Simulation summary

amorphous InGaZnO4, O atom (bonded to 2 Ga and 1 Zn; 2.96 Å from the defect) at an O vacancy holding one H (charge +1; as H on metal; the missing O was bonded to 1 In, 2 Ga and 1 Zn; nearest metals Ga at 1.8 Å, Zn at 2.1 Å, In at 2.3 Å, Ga at 2.3 Å and Ga at 3.4 Å) / LAK on r2SCAN geometries (remark: such values missed their lab check; a learned potential made the glass) / nuclear quadrupole coupling constant C_Q of ¹⁷O: 5.67 MHz
amorphous In-Ga-Zn oxide (In:Ga:Zn = 2:2:1), O atom (bonded to 2 In and 1 Ga; 3.24 Å from the defect) at interstitial H (charge -1; as H on metal; nearest metals In at 1.8 Å, Ga at 1.9 Å, Zn at 3.3 Å, In at 3.4 Å and In at 3.4 Å) / HSE06 on r2SCAN geometries (remark: such values missed their lab check; a learned potential made the glass; usually not the lowest form at this charge; includes a lasting rearrangement of the glass) / nuclear quadrupole coupling constant C_Q of ¹⁷O: 3.05 MHz
a-In-Ga-O (cation ratio In:Ga = 3:1), O atom (bonded to 3 In and 1 Ga at 1.91 to 2.29 Å), quenched sample no. 4, free of defects / r2SCAN with semicore states (remark: such values missed their lab check; a learned potential made the glass; the sign means little, as η is near 1) / nuclear quadrupole coupling constant C_Q of ¹⁷O: -1.87 MHz
amorphous multicomponent oxide with In, Ga and Zn cations in a mole ratio of 1:1:2, O atom (bonded to 3 In; 2.87 Å from the defect) at an O vacancy (charge +2; the missing O was bonded to 3 In and 1 Zn; nearest metals In at 2.1 Å, In at 2.2 Å, Zn at 2.4 Å, In at 2.8 Å and Zn at 3.5 Å) / LAK on r2SCAN geometries (remark: such values missed their lab check; a learned potential made the glass; includes a lasting rearrangement of the glass) / nuclear quadrupole coupling constant C_Q of ¹⁷O: 5.28 MHz
amorphous multicomponent oxide with In, Ga and Zn cations in a mole ratio of 10:1:1, O atom (bonded to 4 In; 2.85 Å from the defect) at an O vacancy holding one H (charge -1; as H on metal; the missing O was bonded to 4 In; nearest metals In at 2.2 Å, In at 2.2 Å, In at 2.2 Å, In at 2.3 Å and In at 3.6 Å) / HSE06 on r2SCAN geometries (remark: such values missed their lab check; a learned potential made the glass; it may ionize in a larger cell; metals trap two of the electrons, and in HSE06 such forms are almost never as stable as charge +1) / nuclear quadrupole coupling constant C_Q of ¹⁷O: 2.42 MHz
In₂O₃ (amorphous), O atom (bonded to 4 In; 3.90 Å from the defect) at an O vacancy holding one H (charge -1; as H on metal; the missing O was bonded to 3 In; nearest metals In at 1.4 Å, In at 1.9 Å, In at 2.3 Å, In at 3.1 Å and In at 3.8 Å) / LAK on r2SCAN geometries (remark: such values missed their lab check; a learned potential made the glass; metals trap two of the electrons, and in HSE06 such forms are almost never as stable as charge +1) / nuclear quadrupole coupling constant C_Q of ¹⁷O: 2.39 MHz
amorphous multicomponent oxide with In, Ga and Zn cations in a mole ratio of 1:3:2, O atom (bonded to 1 In and 2 Ga at 1.85 to 2.23 Å), quenched sample no. 2, free of defects / HSE06 on r2SCAN geometries (remark: such values missed their lab check; a learned potential made the glass) / nuclear quadrupole coupling constant C_Q of ¹⁷O: 5.07 MHz
Ga₂O₃ (amorphous), O atom (bonded to 3 Ga at 1.83 to 2.05 Å), quenched sample no. 3, free of defects / HSE06 on r2SCAN geometries (remark: such values missed their lab check; a learned potential made the glass; the sign means little, as η is near 1) / nuclear quadrupole coupling constant C_Q of ¹⁷O: -2.65 MHz
amorphous In-Ga oxide (In:Ga = 1:1), O atom (bonded to 2 In and 2 Ga at 1.94 to 2.34 Å), defect-free, quenched sample 2 / r2SCAN with semicore states (remark: such values missed their lab check; a learned potential made the glass) / nuclear quadrupole coupling constant C_Q of ¹⁷O: 2.15 MHz
amorphous In-Ga-Zn oxide (In:Ga:Zn = 5:1:3), O atom (bonded to 1 In and 2 Zn at 2.02 to 2.20 Å), defect-free, quenched sample 3 / r2SCAN with semicore states (remark: such values missed their lab check; a learned potential made the glass) / nuclear quadrupole coupling constant C_Q of ¹⁷O: -2.12 MHz
amorphous In-Ga-Zn oxide (In:Ga:Zn = 1:2:1), O atom (bonded to 2 Ga; 2.74 Å from the defect) at an O vacancy (charge +2; the missing O was bonded to 3 Ga; nearest metals Ga at 2.5 Å, Ga at 2.6 Å, Ga at 2.8 Å, Zn at 3.5 Å and Ga at 3.6 Å) / LAK on r2SCAN geometries (remark: such values missed their lab check; a learned potential made the glass; includes a lasting rearrangement of the glass) / nuclear quadrupole coupling constant C_Q of ¹⁷O: -6.23 MHz
a-In-Zn-O (cation ratio In:Zn = 1:5), O atom (bonded to 3 Zn; to 1 In and 3 Zn without the defect; 2.88 Å from the defect) at interstitial H (charge -1; as a hydroxyl; nearest metals In at 2.3 Å, Zn at 2.4 Å, Zn at 2.5 Å, Zn at 2.5 Å and Zn at 2.6 Å) / DFT-r2SCAN (remark: such values missed their lab check; a learned potential made the glass; metals trap two of the electrons, and in HSE06 such forms are almost never as stable as charge +1) / nuclear quadrupole coupling constant C_Q of ¹⁷O: 2.93 MHz / asymmetry parameter η of the electric field gradient tensor: 0.30
amorphous multicomponent oxide with In, Ga and Zn cations in a mole ratio of 2:1:1, O atom (bonded to 1 In, 1 Ga and 1 Zn at 1.83 to 2.11 Å), quenched sample no. 4, free of defects / DFT-r2SCAN (remark: such values missed their lab check; a learned potential made the glass) / nuclear quadrupole coupling constant C_Q of ¹⁷O: -4.50 MHz / asymmetry parameter η of the electric field gradient tensor: 0.65
a-In-Zn-O (cation ratio In:Zn = 1:1), O atom (neighbours Zn at 1.93 Å (which has 4 O), Zn at 1.98 Å (3 O), In at 2.18 Å (5 O), In at 2.44 Å (5 O); 2.83 Å from the defect) at an O vacancy holding two H (charge 0; as two H on metals; the missing O was bonded to 2 In and 1 Zn; nearest metals Zn at 1.9 Å, In at 2.0 Å, In at 2.1 Å, In at 3.1 Å and In at 3.4 Å) / DFT-r2SCAN (remark: such values missed their lab check; a learned potential made the glass; includes a lasting rearrangement of the glass) / nuclear quadrupole coupling constant C_Q of ¹⁷O: 2.02 MHz / asymmetry parameter η of the electric field gradient tensor: 0.68